Computed values

- gas-phase dissociative ionization e⁻ + guan → (CH3)2CHNCNCH(CH3)2 + NMe2⁺ (rearranged) + 2 e⁻, parent molecule: the neutral radical of the N,N'-diisopropyl-2-dimethylamidoguanidinato ligand: r²SCAN-D4//ωB97X-D3(BJ) (remark: not checked against measurements) thermodynamic threshold (T = 0 K) 6.66 eV
- gas-phase dissociative ionization e⁻ + VEtCl3 → VEtCl2 + Cl⁺ + 2 e⁻: CCSD(T)//ωB97X-D3(BJ) (remark: not checked against measurements; some of this molecule's thresholds have a large triples correction) thermodynamic threshold (T = 0 K) 16.38 eV
- gas-phase dissociative ionization e⁻ + MoCpMe(CO) → MoCp(CO)⁺ + CH3 + 2 e⁻: CCSD(T)//ωB97X-D3(BJ) (remark: not checked against measurements; some of this molecule's thresholds have a large triples correction; a ground state's spin is unsure) thermodynamic threshold (T = 0 K) 8.90 eV
- gas-phase reaction e + ZrF4(PH3) → ZrF3(PH3) + F⁺ + 2e: CCSD(T)//ωB97X-D3(BJ) (remark: not checked against measurements) thermodynamic threshold (T = 0 K) 24.11 eV
- gas-phase dissociative electron attachment e⁻ + SnMe3(iPr) → SnMe2(iPr) + CH3⁻: CCSD(T)//ωB97X-D3(BJ) (remark: not checked against measurements) thermodynamic threshold (T = 0 K) 2.94 eV
- gas-phase dissociative ionization e⁻ + SnMe3(GeH3) → SnMe2(GeH3)⁺ + CH3 + 2 e⁻: CCSD(T)//ωB97X-D3(BJ) (remark: not checked against measurements) thermodynamic threshold (T = 0 K) 9.39 eV
- gas-phase ion-pair formation e⁻ + IrCp(PH3) → Ir(PH3)⁺ + Cp⁻ + e⁻: CCSD(T)//ωB97X-D3(BJ) (remark: not checked against measurements) thermodynamic threshold (T = 0 K) 8.94 eV
- the gas-phase dissociative electron attachment e⁻ + NbPhF4 → NbF4 + Ph⁻: B2GP-PLYP-D3(BJ)//ωB97X-D3(BJ) (remark: not checked against measurements) thermodynamic threshold (T = 0 K) 1.92 eV
- the gas-phase dissociative ionization e⁻ + Co(CO)(NO)(thf) → Co(NO)(thf) + CO⁺ + 2 e⁻, thf: tetrahydrofuran: PBE0-D3(BJ)//ωB97X-D3(BJ) (remark: not checked against measurements) thermodynamic threshold (T = 0 K) 15.54 eV
- gas-phase dipolar dissociation e⁻ + SnF4(OH2) → SnF4⁻ + H2O⁺ + e⁻: CCSD(T)//ωB97X-D3(BJ) (remark: not checked against measurements) thermodynamic threshold (T = 0 K) 10.90 eV
- gas-phase dissociative ionization e⁻ + YCl2(NEtMe) → YCl(NEtMe) + Cl⁺ + 2 e⁻: CCSD(T)//ωB97X-D3(BJ) (remark: not checked against measurements) thermodynamic threshold (T = 0 K) 18.25 eV
- the gas-phase dissociative electron attachment e⁻ + NiF(iPr-amd) → Ni(iPr-amd)⁻ (rearranged) + F, iPr-amd: N,N'-diisopropylacetamidinato: ωB97M-V//ωB97X-D3(BJ) (remark: not checked against measurements; spin-contaminated; lacks the spin-orbit correction) thermodynamic threshold (T = 0 K) 4.59 eV
- gas-phase dipolar dissociation e⁻ + NbF5(py) → NbF4(py)⁺ + F⁻ + e⁻, py: pyridine: PBE0-D3(BJ)//ωB97X-D3(BJ) (remark: not checked against measurements) thermodynamic threshold (T = 0 K) 8.76 eV
- the gas-phase dissociative ionization e⁻ + SiMe2(SMe) → SiMe2 + SMe⁺ (rearranged) + 2 e⁻: B2GP-PLYP-D3(BJ)//ωB97X-D3(BJ) (remark: not checked against measurements) thermodynamic threshold (T = 0 K) 10.64 eV
- gas-phase ion-pair formation e⁻ + Si(OMe)3(acac) → Si(OMe)2(acac)⁺ + OCH3⁻ + e⁻, acac: acetylacetonato: PBE0-D3(BJ)//ωB97X-D3(BJ) (remark: not checked against measurements) thermodynamic threshold (T = 0 K) 6.95 eV
- gas-phase dissociative electron attachment e⁻ + Ti(vinyl)(NMe2)3 → Ti(vinyl)(NMe2)2⁻ (rearranged) + NMe2: PBE0-D3(BJ)//ωB97X-D3(BJ) (remark: not checked against measurements) thermodynamic threshold (T = 0 K) 2.98 eV
- gas-phase electron-impact dipolar dissociation of MoO2Cl2(C4H8O) to MoO2Cl2⁻ + C4H8O⁺ + e⁻, thf: tetrahydrofuran: B2GP-PLYP-D3(BJ)//ωB97X-D3(BJ) (remark: not checked against measurements) thermodynamic threshold (T = 0 K) 7.60 eV
- the gas-phase ion-pair formation e⁻ + AsH(NEt2)2 → AsH(NEt2)⁻ + NEt2⁺ (rearranged) + e⁻: ωB97M-V//ωB97X-D3(BJ) (remark: not checked against measurements) thermodynamic threshold (T = 0 K) 6.36 eV
- gas-phase dissociative electron attachment e⁻ + Ru(CO)2(tBu-dad) → Ru(CO)2⁻ + tBu-dad, tBu-dad: 1,4-di-tert-butyl-1,4-diazabutadiene: r²SCAN-D4//ωB97X-D3(BJ) (remark: not checked against measurements; a ground state's spin is unsure) thermodynamic threshold (T = 0 K) 1.54 eV
- gas-phase dissociative electron attachment e⁻ + Ge(hmds)(OH) → Ge(hmds)⁻ + OH, hmds: bis(trimethylsilyl)amido: r²SCAN-D4//ωB97X-D3(BJ) (remark: not checked against measurements) thermodynamic threshold (T = 0 K) 3.32 eV
- gas-phase ion-pair dissociation e⁻ + TaCl4Br → TaCl3Br⁺ + Cl⁻ + e⁻: CCSD(T)//ωB97X-D3(BJ) (remark: not checked against measurements) thermodynamic threshold (T = 0 K) 7.12 eV
- EI fragmentation Ru(PF3)5 + e⁻ → [PF3]⁺ + Ru(PF3)4 + 2e⁻ (gas phase): PBE0-D3(BJ)//ωB97X-D3(BJ) (remark: not checked against measurements) thermodynamic threshold (T = 0 K) 13.11 eV
- gas-phase dissociative ionization e⁻ + Hf(GeH3)(NMe2)3 → Hf(NMe2)3 + GeH3⁺ + 2 e⁻: r²SCAN-D4//ωB97X-D3(BJ) (remark: not checked against measurements) thermodynamic threshold (T = 0 K) 11.19 eV
- gas-phase dissociative electron attachment e⁻ + LaCl3(NMe3) → LaCl2(NMe3) + Cl⁻: r²SCAN-D4//ωB97X-D3(BJ) (remark: not checked against measurements) thermodynamic threshold (T = 0 K) 2.02 eV